Calculated properties

tantalum selenide TaSe2, atomically thin sheet, +1% uniaxial strain in its plane, at right angles to a shortest lattice vector; PBE; work function: 5.42 eV
WReTe4, sheet; r2SCAN; work function: 4.48 eV
molybdenum rhenium sulfide MoReS4, atomically thin sheet; LDA; work function: 4.58 eV
NiO, sheet, +1.5% biaxial strain in its plane; LDA; work function: 5.29 eV
HfZrTaS6, sheet, +0.75% biaxial strain in its plane; PBE; work function: 5.20 eV
CuCdAsBr, sheet; r2SCAN+D3(BJ) (remark: doubtful); work function: 5.29 eV
niobium telluride NbTe2, atomically thin sheet; PBE; work function: 5.02 eV
Ni2SeTe, sheet, -1.2% uniaxial strain along a shortest lattice vector; PBEsol (remark: doubtful); work function: 4.92 eV
TiSnS2Se2, atomically thin sheet; r2SCAN; work function: 6.21 eV
TaNbS2Se2, sheet, +1.6% biaxial strain in its plane; LDA; work function: 5.21 eV
TaNbO2Se2, atomically thin sheet; PBE; work function: 5.94 eV
HfTiSe2Te2, atomically thin sheet, +1.2% uniaxial strain in its plane, at right angles to a shortest lattice vector; PBEsol; work function: 5.04 eV
NbS2, sheet; revPBE; work function: 5.32 eV
GaSbSe3, atomically thin sheet, +3% biaxial strain in its plane; r2SCAN; work function: 4.29 eV
TaTe2, sheet, +4.5% biaxial strain in its plane; LDA; work function: 5.35 eV
niobium chloride Nb3Cl8, atomically thin sheet, on the lattice of Nb3Br8; LDA; work function: 4.72 eV
gold carbide AuC12, atomically thin sheet; LDA; work function: 4.90 eV
ReSSe, atomically thin sheet; PBEsol (remark: doubtful); work function: 4.07 eV
copper oxide CuO, atomically thin sheet, on the lattice of SnO; HSE06 (remark: doubtful: this k-mesh is coarse for a metal); work function: 6.20 eV
MnGa2S4, sheet; PBE+rVV10L (remark: doubtful); work function: 5.71 eV
tantalum molybdenum sulfide TaMoS4, atomically thin sheet; PBEsol; work function: 6.00 eV
MoReS2Se2, sheet, +4.5% uniaxial strain in its plane, at right angles to a shortest lattice vector; rSCAN (remark: doubtful); work function: 5.08 eV
vanadium tin sulfide VSn2S6, atomically thin sheet; PBEsol (remark: doubtful); work function: 5.90 eV
TaMoSe4, sheet, +3% uniaxial strain in its plane, at right angles to a shortest lattice vector; rev-vdW-DF2; work function: 5.66 eV